Simulation summary

With r2SCAN, we obtain for substitutional W at the Al site of the Σ5 (310)[001] symmetric tilt grain boundary in CsCl-type RuAl (solute swapped for an Al atom 2.5 Å from the plane of the boundary, one per 0.84 nm² of boundary area) (remark: not checked against measurements) a segregation energy relative to a substitutional site in bulk RuAl (negative = favorable segregation) of 0.90 eV.